Computed values

Calculations on CuSbF4 in R-3m with r2SCAN yield an a-axis length of 3.991 Å, a lattice parameter c of 17.46 Å, a crystal density of 5.404 g/cm^3 and an average nearest-neighbour interatomic distance of 2.223 Å.

Calculations on tetragonal Ba2BiTaO6 in P4/mmm, no. 123 with LDA yield an a-axis length of 4.242 Å, a lattice parameter c of 8.526 Å, a crystal density of 8.232 g/cm^3 and an average nearest-neighbour interatomic distance of 2.235 Å.

Calculations on tetragonal CrTiCN in P4/mmm, no. 123 with PBEsol yield an a-axis length of 2.902 Å, a lattice parameter c of 4.218 Å, a crystal density of 5.883 g/cm^3 and an average nearest-neighbour interatomic distance of 2.052 Å.

With LDA, we obtain for monoclinic ordered Ge0.25Si0.75O2 in C2, no. 5 an a-axis length of 6.948 Å, a unit-cell parameter b of 6.938 Å, a lattice parameter c of 6.823 Å, a crystal density of 2.877 g/cm^3, an average nearest-neighbour interatomic distance of 1.623 Å and a cell angle beta (conventional cell) of 90.22 deg.